Simulation summary

Formula & Case & Functional & Remark & Result \\
\hline
bcc Mo symmetric tilt Σ9 (221)/[1-10] GB with Ag solute & substituting for Mo 0.8 Å from the boundary plane, one solute atom per 0.89 nm² & r²SCAN & this method missed its lab check & E_seg relative to a substitutional site in bulk Mo (negative if bound) -1.13 eV \\
HfF4 on amorphous SiO2 with 4.1 OH/nm² & coverage 0.69 per nm², intact & r2SCAN+rVV10 & this method missed its lab check; one small patch, and a learned potential made the glass; the surface is metastable, as it has a lower form & electronic adsorption energy ΔE_ads, exothermic negative -1.68 eV \\
initially bare bixbyite In2O3(111), after replacing 3.4 O per nm² by S & 1.78 nm² cell & r2SCAN+rVV10 & from a provisional projection & ⟨ICOHP⟩ of intact In–O back bonds, before modification, surface In sites taking up 1 added S -3.51 eV; final-state average ICOHP of the unbroken back bonds to O of surface In atoms having 1 added S neighbors -3.52 eV \\
isolated slab with 6 metal-atom layers built from bulk ferroelectric Pca21 Hf0.5Zr0.5O2 in the (001) orientation & polar axis c, Hf and Zr in alternate planes, at -3% biaxial strain, with 1 × (OH⁻ added on the positive face and H⁺ added on the negative face) per 25 Å² cell & one-shot HSE06 on r2SCAN+rVV10 orbitals and geometries & this method missed its lab check; sensitive to the arrangement of H; the k-mesh can miss a band edge & bulk-referenced IP on the positive side of the polarization 7.43 eV; bulk-based ionization potential (IP) of the negative polar face 8.06 eV \\
bare Si(100), with buckled dimers (p(2×2)) & I atom (in H2ISi; bonded to Si, and to Si of the surface) of reacted SiH2I2 (split into H2ISi (on Si) and I (on Si)), coverage 0.85 per nm² & HSE06 ΔSCF on r2SCAN+rVV10 geometries & not checked against measurements; other products may be lower & chemical shift ΔE_b of the iodine 3d5/2 binding energy relative to iodine bonded to silicon in SiH2I2 vapour -0.84 eV \\
aqueous [As(C3H2O4)(OH)4]⁻ & trigonal bipyramidal, singlet, ligand bound by 1 carboxyl O; ligand, in any protonation state: malonate & B3LYP-D4/C-PCM with no outer waters & - & maximum harmonic frequency ω_max 3770 cm⁻¹ \\
gas-phase reaction InF3(CO) → InF3 + CO & - & a collision-limit estimate on ωB97M(2)//PBE0-D3(BJ) & not checked against measurements & upper limit of log10 k∞ (k∞ in s⁻¹) at 200 °C 11.2; upper limit of log10 k∞ (k∞ in s⁻¹) at 300 °C 12.1; upper limit of log10 k∞ (k∞ in s⁻¹) at 400 °C 12.7 \\
WOCl4/W(110) & - & detailed balance with unit sticking on rev-vdW-DF2 & this method missed its lab check on binding energies; some starts fell apart, so it may be short-lived & log10 of the desorption rate constant in s⁻¹ at 200 °C -31.9; log10 of the desorption rate constant in s⁻¹ at 300 °C -23.3; log10 of the desorption rate constant in s⁻¹ at 400 °C -17.2 \\
neutral H atom interacting with a neutral Pd atom in vacuum & lowest electronic state found, relative to the separate atoms & scalar-relativistic PBE0 & not checked against measurements & potential energy of interaction with the atoms 0.25 Å apart 602.8 eV; potential energy of interaction with the atoms 0.3 Å apart 412.8 eV; potential energy of interaction with the atoms 0.35 Å apart 288.9 eV; potential energy of interaction with the atoms 0.4 Å apart 204.4 eV; potential energy of interaction with the atoms 0.45 Å apart 145.9 eV; potential energy of interaction with the atoms 0.5 Å apart 105.0 eV \\
interstitial Pb atom in amorphous hydrogenated silicon carbonitride, a-SiCN:H, containing 39 at.% H & charge +1, Fermi level at mid-gap, mean over cells' lowest sites & r²SCAN & not checked against measurements; the glass is a bond-switching model; charge or spin leaves the guest in some cells & incorporation energy with respect to bulk Pb 2.32 eV; solution energy relative to a free Pb atom -0.49 eV \\
CH3N(CH2)CH2C(CH2)O(ads) → CH2N(CH2)CH2C(CH2)O(ads) + H(ads) on the Cu(111) surface & - & RPBE//rev-vdW-DF2 & not checked against measurements & surface reaction energy ΔE, each adsorbate in its own cell 0.52 eV \\
H at the Ru(0001)/Ti(0001) coincidence interface & one solute atom per 1.01 nm², matched at 16:13 surface cells, rotated by 13.9°, Ti strained by 2.2% and 2.2% & GGA-PBEsol & the same calculation in r2SCAN missed its lab check; an idealized interface, with no sites tried inside the Ti; the conductor would break within itself first & Δ(2γ_int) per solute atom in the Rice-Wang model, solute on the Ti fracture surface (negative = embrittling) -0.37 eV \\
amorphous indium gallium zinc oxide with an atomic ratio of In:Ga:Zn = 1:1:4 & Zn atom (bonded to 5 O; 3.52 Å from the defect) at an O vacancy holding one H (charge +1; as H on metal; the missing O was bonded to 1 In, 1 Ga and 1 Zn; nearest metals In at 1.8 Å, Zn at 2.5 Å, Ga at 2.6 Å, In at 3.2 Å and Zn at 3.4 Å) & LAK on r2SCAN geometries & such values missed their lab check; a learned potential made the glass; the sign means little, as η is near 1 & ⁶⁷Zn quadrupole coupling constant (C_Q) 23.3 MHz \\
pristine Ru(0001) & reaction MoF6 → MoF5* + F*, 1.01 nm² cell, gas at 10 Pa & transition-state theory on r2SCAN+rVV10 & this method missed its lab check on sticking probabilities & common logarithm of the net per-site reaction rate in s⁻¹ at 150 °C, competition from other reactions ignored 4.2; common logarithm of the net per-site reaction rate in s⁻¹ at 250 °C, competition from other reactions ignored 4.2; common logarithm of the net per-site reaction rate in s⁻¹ at 350 °C, competition from other reactions ignored 4.1; common logarithm of the net per-site reaction rate in s⁻¹ at 450 °C, competition from other reactions ignored 4.0 \\
neutral Ru atom interacting with a neutral Ba atom in vacuum & lowest electronic state found, relative to the separate atoms & scalar-relativistic MP2 & not checked against measurements & potential energy of interaction with the atoms 1.5 Å apart 20.78 eV \\
In2O3 (Ia-3) doped on O sites at an atomic ratio F/(F + O) = 4.17% (1.9×10²¹ cm⁻³) & periodic array of neutral dopants, at the undoped r2SCAN lattice, no spin-orbit coupling & TASK on r2SCAN geometries & not checked against measurements & doping-induced valence band edge shift (aligned at the host cores) -0.053 eV; spectral weight retained by the valence band edge 96 %; percentage contribution of fluorine to the valence band maximum (VBM) 0.1 %; doping-induced conduction band edge shift (aligned at the host cores) -0.186 eV; spectral weight retained by the conduction band edge 99 %; fraction of the conduction band edge state on fluorine 0.7 % \\